Calculated properties

formula, case, functional, remark, binding energy (positive if bound) relative to interstitial H 4.3 Å into the β-Ga2O3 (Fermi level at mid-gap of β-Ga2O3) [eV], binding energy (positive if bound) relative to interstitial H 4.3 Å into the β-Ga2O3 (Fermi level at the CBM of β-Ga2O3) [eV]
N on O's site with added H near the interface of amorphous Al2O3 on β-Ga2O3(-201), 1.1 Å into β-Ga2O3 from interface 1, DFT-r2SCAN, one site in one model; not checked against measurements, 1.20, 1.86